{"compound": "aqueous conversion of [MoOF2(OH)2]⁻ (distorted trigonal bipyramidal, doublet) to [MoOF2(OH)2(H2O)]⁻ (octahedral, doublet)", "system": "stoichiometry completed with H₂O(l)", "method": "PBE0-D3(BJ)/SMD//B3LYP-D4 with no outer waters", "remark": "not checked against measurements", "standard Gibbs energy change at 25 °C [kJ/mol]": 14.4}
{"compound": "bare alpha-Al₂O₃ (0001)", "system": "surface O atom (bonded to 3 Al, and to Hf of the adsorbate; level with the adsorbate-free surface's top heavy atom; one of 3 alike) beside reacted HfI4 (split into HfI3 (on Al and O) and I (on Al)), coverage = 0.73/nm2", "method": "r2SCAN on r2SCAN+rVV10 geometries", "remark": "other products may be lower", "Bader charge of O (ground state) [e]": -1.54, "Bader charge of O (with the core hole, counting its charge) [e]": -0.92}
{"compound": "cubic titanium(III) nitride", "space_group": "Fm3̄m", "system": "under uniaxial compression along [110], all other stress components relaxed", "method": "r2SCAN", "remark": "past the first instability in r2SCAN", "distance between the Ti-N neighbours that the load stretches most (at 26% compressive strain) [Å]": 2.156, "distance between the Ti-N neighbours that the load stretches most (at 26.5% compressive strain) [Å]": 2.159, "distance between the Ti-N neighbours that the load stretches most (at 27% compressive strain) [Å]": 2.163, "distance between the Ti-N neighbours that the load stretches most (at 28% compressive strain) [Å]": 2.173}
{"compound": "bare W(110)", "system": "reaction MoF6 → MoF5* + F* at a full inhibitor layer of 3-hexyne (bound by hexyne → C6H9* + ½ H2; 3.4 per nm²), less one molecule per cell,, 1.48 nm² cell", "method": "rev-vdW-DF2//r2SCAN+rVV10", "remark": "not checked against measurements", "reaction energy (from the separated reactants to the adsorbed products) [eV]": -3.92}
{"compound": "wurtzite zinc monoxide", "space_group": "P6₃mc", "system": "substitutional lithium on the zinc site paired with the hydrogen interstitial (Li_Zn–Hᵢ), charge 0, C3v symmetry, local vibrational mode: the 3rd highest of 5, shared by the defect's Li and H, 2-fold degenerate", "method": "HSE06 at r2SCAN's lattice", "remark": "its lab check passed, but had no case like this; may lie within the host's longitudinal optical band", "harmonic wavenumber [cm-1]": 603}
{"compound": "amorphous indium gallium zinc oxide with an atomic ratio of In:Ga:Zn = 2:3:1", "system": "In atom (bonded to 6 O; 2.81 Å from the defect) at interstitial H (charge +1; as a hydroxyl; nearest metals Ga at 2.6 Å, In at 2.6 Å, Ga at 2.7 Å, In at 2.8 Å and In at 3.0 Å)", "method": "r2SCAN", "remark": "not checked against measurements; a learned potential made the glass; without the cell's charged background, about 0.2 eV higher per unit of positive charge; with the core hole its sign may differ", "initial-state In 1s binding-energy shift (relative to its element's mean in the defect-free film) [eV]": 0.30, "initial-state In 1s binding-energy shift (relative to the same atom without the defect) [eV]": 0.34}
{"compound": "wurtzite GaN(0001) film sandwiched between two Ag(111) electrodes under short-circuit boundary conditions", "system": "8 cation layers thick, fcc Ag strained to match the film, abrupt interfaces, single domain, layers numbered along the polarization direction", "method": "r2SCAN+rVV10", "remark": "not checked against measurements", "out-of-plane polar cation-anion offset in cation plane 7 [Å]": 0.63, "out-of-plane polar cation-anion offset in cation plane 8 [Å]": 0.67}
{"compound": "bare Ru(0001) slab", "system": "reaction AlMe2(OiPr) → AlMe(OiPr)* + Me* (AlMe2(OiPr) = isopropoxodimethylaluminium) at a full inhibitor layer of (dimethylamino)trimethylsilane (bound by SiMe3(NMe2) → SiC5H14N* + ½ H2; 1.9 per nm²), less one molecule per cell,, 1.57 nm² supercell, gas pressure 10 Pa", "method": "transition-state theory on r2SCAN+rVV10", "remark": "not checked against measurements; an unconfirmed saddle; with estimated vibrations", "log10 of the reverse rate constant in s⁻¹ (250 °C)": 9.1, "log10 of the reaction probability per collision (250 °C)": 0.0}
{"compound": "amorphous SiO₂ with 4.1×10¹⁴ OH/cm²", "system": "reaction Mo(CO)6 → Mo(CO)5* + CO at a full inhibitor layer of HCOOH (bound by HCOOH + OH* → CHO2* + H2O; 4.1 per nm²), less one molecule per cell,, slab cell with a surface area of 1.45 nm²", "method": "HSE06-D3(BJ)//r2SCAN+rVV10", "remark": "not checked against measurements; one patch of a glass that a learned potential made; the slab has a lower form", "transition-state energy (relative to the separated reactants) [eV]": 1.01, "activation barrier (from the adsorbed state) [eV]": 1.80, "shift of the transition-state energy by the inhibitor (inhibited less uninhibited surface, each at its best site) [eV]": 0.76, "reaction energy (from the separated reactants to the adsorbed products) [eV]": 0.82, "reaction energy (from the separated reactants to the separated products) [eV]": 0.96}
{"compound": "interstitial molecular O₂ in amorphous indium zinc oxide (In:Zn = 2:1)", "system": "site next to a void, relaxing at q = 0 to triplet O₂ with no O–metal bonds", "method": "HSE06", "remark": "a learned potential made the glass; not checked against measurements, and a related check on crystals missed; one site in one model", "transition level below conduction band (0/-2) [eV]": 0.64, "transition level below conduction band (0/-1) [eV]": 0.75, "transition level below conduction band (-1/-2) [eV]": 0.53}
{"compound": "rock salt Al0.75Sc0.25N with Zn on 6.25% of the cation sites and compensating vacancies on 2.08% of the N sites", "system": "stress-free, one quasi-random Al33Sc12Zn3N47 cell", "method": "HSE06 on r2SCAN+rVV10 geometries", "remark": "not checked against measurements", "highest filled level relative to the wurtzite phase's (aligned at the anions) [eV]": 0.97, "lowest empty level relative to the wurtzite phase's (aligned at the anions) [eV]": -0.05}
{"compound": "α-aluminium", "system": "Heᵢ diffusion, path: the lowest for long-range travel", "method": "PBEsol", "remark": "a rival form or path lies close; it may have changed its form; this method missed its lab check", "migration barrier at -2% biaxial strain in the (111) plane in the most favourable orientation [eV]": 0.052}
{"compound": "an O vacancy with added H near the interface of amorphous Al2O3 on bixbyite In2O3(001)", "system": "0.0 Å into the bixbyite In2O3 from interface 1", "method": "HSE06", "remark": "one site in one model; shallow levels aren't counted; the passivant doesn't stay bonded at the defect; a nearby site is lower; a lower state of another sort isn't counted", "stable charge with the Fermi level at the VBM of bixbyite In2O3 [e]": 3, "stable charge with the Fermi level at the CBM of bixbyite In2O3 [e]": 1}
{"compound": "CH₂NC* → CH₂* + CN* on Si-terminated RhSi(011) (MnP type, lattice parameters b < a < c)", "method": "rev-vdW-DF2", "remark": "not checked against measurements", "reaction energy (each species adsorbed separately) [eV]": 0.20}
{"compound": "C–Al pair (neutral atoms, isolated)", "system": "most stable electronic state found, E = 0 for the dissociated atoms", "method": "scalar-relativistic PBE0", "remark": "not checked against measurements", "interaction energy (0.7 Å apart) [eV]": 81.33, "interaction energy (0.8 Å apart) [eV]": 52.62, "interaction energy (0.9 Å apart) [eV]": 35.06, "interaction energy (1 Å apart) [eV]": 23.20, "interaction energy (1.1 Å apart) [eV]": 14.79, "interaction energy (1.2 Å apart) [eV]": 8.936}
{"compound": "reduced-density amorphous InGaZnO₄ (ρ = 5.24 g cm⁻³)", "system": "Zn atom (neighbours O at 1.83, 1.91 and 2.08 Å; nearest metal Ga at 2.68 Å; 2.15 Å from the defect) at an O vacancy (charge +1; the missing O was bonded to 2 Ga and 2 Zn; nearest metals Ga at 1.7 Å, Zn at 2.1 Å, Zn at 2.3 Å, Ga at 2.6 Å and Zn at 3.5 Å)", "method": "LAK on r2SCAN geometries", "remark": "not checked against measurements; a learned potential made the glass; the structure isn't a minimum in HSE06; the isotropic part lacks core polarization; this form is never the stable one in HSE06", "isotropic ⁶⁷Zn hyperfine coupling [MHz]": 24.5, "principal ⁶⁷Zn hyperfine value (smallest in size) [MHz]": 17.4, "principal ⁶⁷Zn hyperfine value (middle in size) [MHz]": 21.9, "principal ⁶⁷Zn hyperfine value (largest in size) [MHz]": 34.3}
{"compound": "periodic (001) heterostructure of alternating B1-phase MgO and CaO layers", "system": "2 and 2 cation planes in turn, stress-free, space group P4/nmm, pseudocubic axes a ≤ b, single domain at 0 K and fixed strain", "method": "LDA", "remark": "not checked against measurements; r2SCAN+rVV10 misses the rise in permittivity seen in real (Be,Mg)O films", "permittivity between fields of ±1 MV/cm (normal to the layers)": 11.0, "polarization induced by 1 MV/cm (normal to the layers) [μC/cm²]": 0.89, "energy density stored at 1 MV/cm (normal to the layers) [J/cm³]": 0.44}
{"compound": "amorphous gallium-zinc oxide (2:1 Ga:Zn)", "system": "Ga atom (neighbours O at 1.81, 1.85, 1.88 and 1.94 Å; nearest metal Ga at 2.79 Å; 4.61 Å from the defect) at an O vacancy holding one H (charge 0; as H on metal; the missing O was bonded to 2 Ga and 1 Zn; nearest metals Zn at 1.9 Å, Ga at 2.0 Å, Ga at 2.5 Å, Ga at 2.7 Å and Ga at 3.2 Å)", "method": "LAK on r2SCAN geometries", "remark": "a learned potential made the glass; this form is never the stable one in HSE06", "net s spin on the atom (in its PAW sphere) [electrons]": 0.001, "net p spin on the atom (in its PAW sphere) [electrons]": 0.000, "net d spin on the atom (in its PAW sphere) [electrons]": 0.001}
{"compound": "Ta(CH₃O)₄* → Ta(CH₃O)₃* + CH₃O* on Si-terminated TaSi₂(101̄2)", "method": "r2SCAN+rVV10//rev-vdW-DF2", "remark": "this method puts whole depositions too far uphill; the surface itself rearranges", "reaction energy (each species adsorbed separately) [eV]": -0.35}
{"compound": "the reaction CH3CH* → CH2CH* + H* on Ni/Si-terminated NiSi(010) (axes b < a < c)", "method": "optB88-vdW//rev-vdW-DF2", "remark": "not checked against measurements", "reaction energy (each species adsorbed separately) [eV]": 0.18}
{"compound": "CoSi2", "space_group": "Fm-3m", "system": "interstitial W", "method": "r2SCAN", "remark": "not checked against measurements", "formation energy relative to that of W's most stable site (extreme Co-rich limit, where a native defect costs no energy) [eV]": 0.15, "formation energy relative to that of W's most stable site (extreme Si-rich limit, where a native defect costs no energy) [eV]": 0.00, "formation energy relative to that of W's most stable site (chemical potentials midway between their two extremes) [eV]": 0.00}
{"compound": "gaseous GeCl3(OiPr)", "system": "name: trichloro(isopropoxy)germane", "method": "ωB97X-D3(BJ)", "zero-point energy [eV]": 2.823}
{"compound": "gas-phase reaction GaHCl2 → GaHCl + Cl", "method": "a collision-limit estimate on r2SCAN-D4//PBE0-D3(BJ)", "remark": "not checked against measurements", "log10 of an upper bound on the high-pressure rate constant in s⁻¹ (200 °C)": -29.2, "log10 of an upper bound on the high-pressure rate constant in s⁻¹ (300 °C)": -21.1, "log10 of an upper bound on the high-pressure rate constant in s⁻¹ (400 °C)": -15.5}
{"compound": "diamond-cubic germanium", "system": "vacancy (VGe), at the measured lattice, charge -1, spin 1/2, about Cs symmetry, nucleus: Ge with 3 Ge at 2.48 to 2.57 Å, 3.49 Å from the atom with the most spin, mean of 2 alike", "method": "HSE06", "remark": "probably depends on the cell's size; sensitive to the k-mesh", "net spin on the atom (in its Voronoi cell) [electrons]": 0.031, "net s spin on the atom (in its PAW sphere) [electrons]": 0.005, "net p spin on the atom (in its PAW sphere) [electrons]": 0.009, "net d spin on the atom (in its PAW sphere) [electrons]": 0.002}
{"compound": "T-phase (P42/nmc) HfO₂ (110) film with 6 layers of metal ions and vacuum on both sides", "system": "(a, b, c) = (3.6, 3.6, 5.2) Å for indexing, 2:1 F-for-O exchange on both faces, 2 O replaced per face per 26 Å² cell", "method": "LDA on r2SCAN+rVV10 geometries", "remark": "not checked against measurements", "energy of the crystal that it was cut from relative to the bulk monoclinic (P21/c) phase [meV per cation]": 114.6}
{"compound": "the reaction RhO(chd)* → RhO* + chd* on Rh(111)", "system": "chd: 1,3-cyclohexadiene", "method": "rev-vdW-DF2", "remark": "this method missed its lab check; DFT didn't follow the whole path", "activation barrier from the adsorbed reactant [eV]": 0.83}
{"compound": "c-diindium trioxide", "system": "nitrogen interstitial (Nᵢ), charge 0, spin 1/2, about C1 symmetry, nucleus: O with 4 In at 2.13 to 2.24 Å, 2.88 Å from the atom with the most spin", "method": "r2SCAN on HSE06 geometries", "quadrupole coupling eQVzz/h of ¹⁷O [MHz]": 1.56, "net spin on the atom (in its Voronoi cell) [electrons]": 0.018}
{"compound": "gaseous MoMe3", "system": "name: trimethylmolybdenum", "method": "ωB97X-D3(BJ)", "Mo-C distance (center to ligand) [Å]": 2.097, "C-Mo-C angle [degrees]": 114}
{"compound": "amorphous indium gallium zinc oxide with an atomic ratio of In:Ga:Zn = 3:1:2", "system": "O atom (bonded to 2 In and 2 Ga; to 2 In and 1 Ga without the defect; 2.31 Å from the defect) at an O vacancy (charge +2; the missing O was bonded to 1 In, 2 Ga and 1 Zn; nearest metals Zn at 2.0 Å, In at 2.1 Å, Ga at 2.2 Å, Ga at 2.3 Å and In at 3.7 Å)", "method": "LAK on r2SCAN geometries", "remark": "such values missed their lab check; a learned potential made the glass; includes a lasting rearrangement of the glass", "quadrupole coupling C_Q of ¹⁷O [MHz]": 4.63}
{"compound": "cubic iridium", "space_group": "Fm3̄m", "system": "B trapped at a vacancy, exposed to B₂H₆ and H₂ at 1 bar each, equilibrium vacancy population, compound formation suppressed", "method": "RPBE on rescaled r2SCAN geometries", "remark": "not checked against measurements; beyond the dilute limit, so only a formal value", "log10 of the solubility in B atoms per host atom (800 °C)": 0.2}
{"compound": "[Fe(C₂O₄)₃]³⁻ dissolved in water", "system": "distorted octahedral, sextet, ligand bound by 6 carboxyl O; ligand, in any protonation state: oxalate", "method": "B3LYP-D4/C-PCM with no outer waters", "highest harmonic wavenumber [cm-1]": 1712}
{"compound": "aluminum impurity occupying the titanium site at a head-to-tail 90° domain wall parallel to (101) in the tetragonal phase of PbTiO₃", "system": "charge: -1, defect position (nonpolar parent cell): (0.5, 0.5, 0.5), domain-wall area per defect: 89 Å²", "method": "PBEsol on r2SCAN+rVV10 geometries", "remark": "not checked against measurements; a lower bound", "barrier for the same area of wall without the defect [eV]": 0.047}